formula & space group & system & theory & result \\
\hline
vacancy-ordered double perovskite Cs2GeCl6 & - & - & DFT (PBEsol) & lowest zone-center optical phonon frequency (negative if imaginary) 50.01 cm-1 \\
SrZrN2 & #166 & biaxially strained by +2.4% in the (0001) plane & r2SCAN meta-GGA & theoretical smallest direct gap 1.121 eV \\